{"compound": "tetragonal SrTiO3", "system": "Os incorporated on the Ti sublattice, M_tot = 0 μ_B at q = +4, M_tot = 1 μ_B at q = +3", "method": "HISS", "remark": "an unsure charge correction; depends on the cell's size; may include a distortion of the host itself; such barriers missed their lab check, and real ones can be far lower", "Marcus capture barrier (electron capture at charge +4) [eV]": 1.69, "classical capture barrier from the configuration-coordinate curves (hole capture at charge +3) [eV]": 0.00, "Marcus capture barrier (hole capture at charge +3) [eV]": 0.00}
{"compound": "zinc blende Si0.5Ge0.5", "space_group": "F-43m", "system": "Si-site vacancy neighboring B incorporated on the Si sublattice, ordered alloy, total magnetic moment 0 μB for q = +1 and 1 μB for q = 0", "method": "HSE06", "remark": "the same atoms are lower as another defect; the carrier changes its orbital on the way; such barriers missed their lab check, and real ones can be far lower", "Marcus capture barrier (electron capture at charge +1) [eV]": 1.42, "classical capture barrier from the configuration-coordinate curves (hole capture at charge 0) [eV]": 0.00, "Marcus capture barrier (hole capture at charge 0) [eV]": 0.00}
{"compound": "rhombohedral LaAlO3", "system": "Al-site vacancy, M_tot = 1 μ_B at q = 0, M_tot = 0 μ_B at q = -1", "method": "HSE06", "remark": "the same atoms are lower as another defect; one charge is never the lowest (negative U); from an extrapolated curve; such barriers missed their lab check, and real ones can be far lower", "Marcus capture barrier (electron capture at charge 0) [eV]": 1.38, "classical capture barrier from the configuration-coordinate curves (hole capture at charge -1) [eV]": 0.01, "Marcus capture barrier (hole capture at charge -1) [eV]": 0.02}
{"compound": "C", "space_group": "Fd-3m", "system": "substitutional S impurity, M_tot = 0 μ_B at q = +2, M_tot = 1 μ_B at q = +1", "method": "DD-r2SCAN", "remark": "such barriers missed their lab check, and real ones can be far lower", "Marcus capture barrier (hole capture at charge +1) [eV]": 2.18}
{"compound": "InGaZnO4", "space_group": "P2/m", "system": "In-site vacancy neighboring Si incorporated on the Ga sublattice, with an ordered cation distribution, In sublattice site surrounded by 6 O at 2.19 Å on average, net spin moment 2 μB when the charge is 0 and 1 μB when it is -1", "method": "DD-r2SCAN", "remark": "one charge is never the lowest (negative U); the same atoms are lower as another defect; such barriers missed their lab check, and real ones can be far lower", "Marcus capture barrier (electron capture at charge 0) [eV]": 0.27, "Marcus capture barrier (hole capture at charge -1) [eV]": 0.04}
{"compound": "diamond cubic Si", "space_group": "Fd-3m", "system": "Ge on Si's site next to Pt on Si's site, net spin 0 μB at charge 0 and 1 μB at charge -1", "method": "DD-r2SCAN", "remark": "the spin is unsure; the pair isn't bound at some charges; other motions may carry the capture; the carrier changes its orbital on the way; such barriers missed their lab check, and real ones can be far lower", "Marcus capture barrier (hole capture at charge -1) [eV]": 1.12}
{"compound": "sinoite (Si2N2O)", "system": "Cr incorporated on the Si sublattice, M_tot = 2 μ_B at q = 0, M_tot = 3 μ_B at q = -1", "method": "DD-r2SCAN", "remark": "such barriers missed their lab check, and real ones can be far lower", "Marcus capture barrier (electron capture at charge 0) [eV]": 1.89, "Marcus capture barrier (hole capture at charge -1) [eV]": 1.23}
{"compound": "Ge", "system": "substitutional P impurity neighboring a substitutional P impurity, M_tot = 1 μ_B at q = +1, M_tot = 0 μ_B at q = 0", "method": "DD-r2SCAN", "remark": "the pair isn't bound at some charges; such barriers missed their lab check, and real ones can be far lower", "Marcus capture barrier (electron capture at charge +1) [eV]": 0.08, "classical capture barrier from the configuration-coordinate curves (hole capture at charge 0) [eV]": 0.06, "Marcus capture barrier (hole capture at charge 0) [eV]": 0.06}